| Formula | Symmetry | Case | Functional | Remark | Result |
|---|---|---|---|---|---|
| ZrPbSi2O7 | C2, No. 5 | same cell size and shape as CaZrSi2O7 | HSE06 hybrid DFT | - | mean nearest-neighbor separation 1.717 Å; average distance from the Pb site to its 4 nearest neighbors 2.376 Å |
| In5N3As2 | R3m, No. 160 | - | DFT (PBEsol) | - | ΔE_f 0.11 eV atom⁻¹ |
| La4AsPTe2 | Pmm2, No. 25 | (001)-plane biaxial strain: -3%, cell clamped out of plane | optB86b-vdW | - | electronic DOS in a window of about ±0.2 eV centered on the Fermi energy 0.350 states/eV per atom |
| Al3Cd4AgBa2 | P-4m2, No. 115 | same cell size and shape as Ba2AgIn4Al3 | r2SCAN meta-GGA | - | mean nearest-neighbor separation 2.989 Å; avg. 1NN shell distance (Cd site) 2.827 Å |
| In2Mg2O5 | P6_3/mmc, No. 194 | - | vdW-DF2 | doubtful | direction-averaged hole mass m_h (harmonic mean) 3.517 mₑ |
| Au2ZnIn3 | Pn-3m | - | MACE-MPA-0 (machine-learned potential) | - | volume 23.6 Å³/atom |
| Ir2RbCs3Cl2Br10 | Pmm2, No. 25 | under an applied pressure of 8 GPa | r2SCAN meta-GGA | doubtful: the average over energy may be far from the value at the Fermi level itself, and can even change the other way | spin polarisation near the Fermi level -39.83 % |
| Sn4Ag3MgBa2 | P-4m2, No. 115 | - | BEEF-vdW | - | volume 28.7 Å³/atom |